Calculated properties

## intermetallic AuZn5 (010) surface in P2_1/m, 16.0 Å film
AM05 results
vacuum work function: 3.72 eV

## YPdBC (100) surface in P4/nmm, 5.6 Å film
GGA-PBEsol results
vacuum work function: 3.94 eV

## Au3Ag2In2 in P-1, (001) surface, 13.2 Å film
GGA-PBEsol results
vacuum work function: 4.11 eV

## intermetallic NiAgCu2 (11-20) surface in R3m, 6.6 Å film
r²SCAN results
remark: doubtful
vacuum work function: 4.33 eV

## intermetallic BaRh2Zn2 (100) surface in I4/mmm, 11.2 Å film
r2SCAN+SOC results
vacuum work function: 3.56 eV

## NaPdTl2F6 in I4/mmm, (100) surface, 8.9 Å film
r2SCAN+SOC results
vacuum work function: 5.53 eV

## intermetallic CoAu8 (100) surface in I4/mmm, 4.3 Å film
GGA-PBEsol results
remark: not the ground state
vacuum work function: 5.23 eV

## NbMo4SSe9 in Cm, nanosheet, 2 layers
r²SCAN results
remark: doubtful
vacuum work function: 5.64 eV

## intermetallic Fe6Co (0001) surface in R-3m, 5.7 Å film
HISS results
remark: doubtful: the cells may be in different spin or electronic states, so their differences needn't come from the stated change
vacuum work function: 4.21 eV

## NbTi2SiC4 in P3m1, (11-20) surface, 8.1 Å film
rMS-RPBEl results
vacuum work function: 3.20 eV

## Ir2RhCo3 in P3m1, (11-20) surface, 7.9 Å film
vdW-DF-C09 results
vacuum work function: 4.49 eV

## silver copper tin selenide Ag2CuSnSe4 in I-42m, (100)-oriented surface, 5.7 Å film
r2SCAN+D3(BJ) results
vacuum work function: 5.20 eV